First-principles data

According to PBE+D3, AlAs (remark: doubtful: it includes the strain energy of another functional's geometry) has an enthalpy of formation of -0.5 eV per atom. Experimentally, it has a formation enthalpy of -0.6027 eV/atom (cubic, 298 K).

According to r2SCAN, W substituting for Ti in CrTiN₂ (space group No. 166) (site fraction 1/7) has a unit cell dimension a of 3.001 Å, a unit-cell parameter c of 14.20 Å, a doped-site bond distance d_avg, averaged over the 6 nearest neighbours of 2.125 Å and a volume change per atom of 0.626 %.

At the PBEsol level, a neutral vacancy on the O sublattice (next to 2 Ir and 1 Ru) in RuIrO₄ (space group No. 113) (relative to the pure elements, supercell of 24 atoms) shows a defect formation enthalpy ΔHf of 3.6 eV.

At the HSE06@PBE level, a sheet of SnGeS2 (space group Pmc21) (4 layers) shows a computed lowest direct bandgap of 1.379 eV.